Within PBEsol with a finer k-mesh on r2SCAN+rVV10 geometries, a (001)-oriented polar orthorhombic Hf0.5Zr0.5O2 film (space group Pca2_1) between two short-circuited NbN(110) electrodes (ordered alloy, 8 cation layers thick, NbN (NaCl structure) strained to the film's in-plane lattice, single-domain state, abrupt interfaces, polarization zero at cubic fluorite) (remark: the same calculation in r2SCAN+rVV10 missed its lab check; includes any change in the interface's bonding) is found to have a change in the interfacial barrier E_C − E_F on ferroelectric switching (P away from minus toward the electrode) of 1.24 eV.